Within r²SCAN+U, CoGe2F6 [C2/c] is found to have a site moments (Co) of 2.65 μB.

MnIrGe2 [Pmmn] was studied in r2SCAN, where its site moments (Mn) equals 3.24 μB and its site moments (Ir) equals 0.12 μB.